DFT results

[r2SCAN] Sc at the fcc Cu Σ9 (221)[1-10] symmetric tilt GB, 1 solute atom per 0.77 nm² (remark: this method missed its lab check): segregation energy at the most stable site, relative to a substitutional site in bulk Cu (negative = favorable segregation) = -0.62 eV